First-principles data

The (010) surface of V2S3 (space group P-1) (ending in half a plane of VS2 over half a plane of VS2 and V2S2) was studied in r²SCAN, where its tensile surface stress averaged over directions equals 0.2 N/m.
Within r²SCAN, the B2 ScRu(110) surface (ScRu termination above ScRu) is found to have a tensile surface stress averaged over directions of 2.4 N/m.
the BaAg2In5(100) surface (space group Immm) (BaAg2In5 termination above BaAg2In5) was studied in r²SCAN, where its tensile surface stress averaged over directions equals 1.5 N/m.
the HoCrB4(100) surface (space group Pbam) (B (out of HoCrB2) termination above B, HoCrB (out of HoCrB2) and B) was studied in r²SCAN, where its tensile surface stress averaged over directions equals 1.0 N/m.
The (12-32) surface of In3CrF6 (space group R-3) (ending in In over F (out of InF2), F, InF (out of InF2), 2 F and F) was studied in r2SCAN+U, where its tensile surface stress averaged over directions equals 0.3 N/m.
Within r2SCAN+rVV10, the CsCl-type ThBi(100) surface (a half-occupied layer of Bi termination above Th) is found to have a tensile surface stress averaged over directions of 0.1 N/m.
Within r²SCAN, the Nb3CrB7(113) surface (space group Cmcm) (B termination above NbCrB4) is found to have a tensile surface stress averaged over directions of 3.7 N/m.
Within r2SCAN+rVV10, the LaAuSb2(101) surface (space group P4/nmm) (Sb termination above AuSb) is found to have a tensile surface stress averaged over directions of 0.6 N/m.
Within r²SCAN, the (100) surface of Bi5Zr2O12 (space group C2/m) (ending in Bi over Bi and 2 O) is found to have a tensile surface stress averaged over directions of -0.5 N/m.
the LaFe2Ge2(101) surface (space group I4/mmm) (Ge termination above Fe) was studied in r²SCAN, where its tensile surface stress averaged over directions equals 0.1 N/m.
The (101) facet of ZrS3 (zirconium trisulphide) (space group P2_1/m) (S termination above S and ZrS) was studied in r2SCAN+rVV10, where its tensile surface stress averaged over directions equals 0.2 N/m.
The (110) surface of Ca5As4P4 (space group C2/m) (ending in P over As) was studied in r²SCAN, where its tensile surface stress averaged over directions equals 1.1 N/m.